Calculated properties

monoclinic AlCl6In (C2), nanosheet, 4 ML by r²SCAN+D3(BJ) → VBM depth below vacuum 8.25 eV
trigonal Al3RuSn2Y3 (P31m), neutral yttrium vacancy (V_Y), supercell of 27 atoms by r²SCAN → average outward displacement of the defect's nearest neighbors -0.036 Å, maximum host-atom displacement 0.115 Å
AgIn2Se3I (P1) by r²SCAN → calculated energy gap 0.76 eV
Cd5ZnSTe5 (P3m1), In substituting for Cd (site 4 of 5), 1 in 15 by r²SCAN (remark: doubtful: the moment doesn't fit the electron count, so bands are partly filled on this k-mesh) → total spin magnetic moment of the cell 0.778 μB, maximum site-projected spin moment 0.204 μB
monoclinic As5Ga6P(0 1 0) (Cm), 17.9 Å thin film by PBEsol+D3(BJ) → VBM depth below vacuum 4.96 eV
rhombohedral Cl4Cu6SSe3 (R3) by WC → electronic density of states near the Fermi level (within about 0.4 eV) 0.864 states/eV per atom
monoclinic BiKO2(1 0 0) (C2/c), 6.4 Å thin film by HSE → VBM depth below vacuum 5.56 eV
hexagonal GaInSeTe (P6_3mc), nanosheet, 3 ML by HISS+SOC (remark: doubtful) → VBM depth below vacuum 6.23 eV
hexagonal Cr6Ge6Sc(10-11) (P6/mmm), 3.8 Å thin film by HSE → electronic density of states near the Fermi level (within about 0.2 eV) 0.279 states/eV per atom
orthorhombic Ba2F5 (Ibam), selenium atom occupying a fluorine lattice site (Se_F) (site 2 of 3), substituted fraction x = 1/20 by HSE (remark: doubtful: it includes the strain energy of another functional's geometry) → energy of substitution -7.01 eV
RbKPb2I6 (R3), Se substituting for I (site 1 of 2), 1 in 18 by CAM-B3LYP (remark: doubtful) → calculated width of the largest electronic gap close to EF 3.646 eV, total spin magnetic moment of the cell 1 μB
AgBSe2 (P-1) by rVV10 → bulk elastic modulus 19 GPa
TiGeO4 (P21/c), (001) surface, 4.9 Å film by HSE → calculated energy gap 4.08 eV
rhombohedral BeCd3SeTe3 (R3m) by r²SCAN → electron effective mass m* 0.13 m₀
Co4PdNi (P-6m2), (11-20) surface, 3.8 Å film by r²SCAN → electronic density of states near the Fermi level (within about 0.2 eV) 0.788 states/eV per atom, spin polarisation near the Fermi level -68.82 %, maximum site-projected spin moment 2.171 μB
monoclinic CoNiPtSi3 (Pm) by PET-OMat-S (machine-learned potential) → polycrystalline transverse sound velocity 2.747 km s⁻¹, Debye characteristic temperature from elastic data 394.8 K
Heusler Co2GeMn, tungsten atom occupying a manganese lattice site (W_Mn), substituted fraction x = 1/8 by r²SCAN → electronic density of states near the Fermi level (within about 0.4 eV) 0.280 states/eV per atom, spin polarisation near the Fermi level 87.15 %, total spin magnetic moment of the cell 39 μB, maximum site-projected spin moment 3.346 μB
monoclinic P2Se (P2_1/m), sulfur atom occupying a selenium lattice site (S_Se), substituted fraction x = 1/8 by LDA → calculated occupied-unoccupied gap 0.141 eV
tetragonal AlCoNi (I4_1md) by GGA-PBEsol → electronic density of states near the Fermi level (within about 0.4 eV) 1.099 states/eV per atom, spin polarisation near the Fermi level -39.34 %, maximum site-projected spin moment 0.898 μB
trigonal Al3Co2 (P-3m1) by r²SCAN → electronic density of states near the Fermi level (within about 0.4 eV) 0.715 states/eV per atom
SrAg2GeS4 (I222), (001) surface, 11.4 Å film by HISS+SOC → calculated Eg^dir 2.562 eV
FrLiPo (P4/nmm) by HSE → calculated width of the largest electronic gap close to EF 1.813 eV, calculated occupied-unoccupied gap 1.813 eV
tetragonal MgSe4SiTl2(1 0 0) (I-42m), 11.9 Å thin film by TASK → VBM depth below vacuum 6.08 eV
rhombohedral Al9CaSr4 (R-3m) by r²SCAN+SOC → heat of formation -0.29 eV/atom
tetragonal Ag4Lu (I4/m) by r²SCAN+SOC (remark: doubtful: it includes the strain energy of another functional's geometry) → heat of formation -0.21 eV/atom
Rh2P2SeS (P21) by AM05 (remark: doubtful: it includes the strain energy of another functional's geometry) → mixing energy relative to RhPSe and RhPS in the P213 structure 14.88 meV per atom
monoclinic Ni2Si2TiW(0 1 0) (P2_1/m), 3.6 Å thin film by GAM (remark: doubtful: it includes the strain energy of another functional's geometry) → surface energy γ 2.88 J m⁻²
MgTaRh2 (P4/mmm) by GGA-PBEsol → Debye characteristic temperature from elastic data 304.4 K
tetragonal As4CuLa2Ni3 (P-4m2) by r²SCAN → lattice parameter along the a axis 4.273 Å, c-axis lattice parameter 9.475 Å
γ′-AlPt3, tin atom occupying an aluminum lattice site (Sn_Al), substituted fraction x = 1/8 by rev-vdW-DF2 → electronic density of states near the Fermi level (within about 0.4 eV) 0.556 states/eV per atom
Mn2Fe3Pt2Ni3 (P4mm), Au substituting for Ni (site 2 of 3), 8.33% Au by GGA-PBEsol (remark: not the ground state) → electronic density of states near the Fermi level (within about 0.4 eV) 1.045 states/eV per atom, spin polarisation near the Fermi level -14.11 %, total spin magnetic moment of the cell 63.38 μB, maximum site-projected spin moment 3.054 μB
orthorhombic AsP2Pd3Sr2 (Immm), neutral antisite strontium on the palladium sublattice (Sr_Pd) (site 1 of 4), supercell of 32 atoms by GGA-PBEsol → electronic density of states near the Fermi level (within about 0.4 eV) 0.341 states/eV per atom